V4ZnAlC2 (P-6m2, no. 187), +3% [1-100] uniaxial strain, lateral dimensions fixed | r²SCAN+D3(BJ) | electronic DOS in a window of about ±0.2 eV centered on the Fermi energy 0.590 states/eV per atom | strain energy per atom 11.09 meV atom⁻¹ | axial stress under uniaxial loading (tensile positive) 10.01 GPa